MgZrCo2Ni2 (Imm2), 1 + 1 superlattice
functional: DFT-PBEsol
average distance between Ni and its 6 nearest neighbours: 2.395 angstrom

UCo2Ni2Sn intermetallic (No. 44), superlattice period 1 + 1
functional: DFT-PBEsol
average distance between Ni and its 6 nearest neighbours: 2.423 angstrom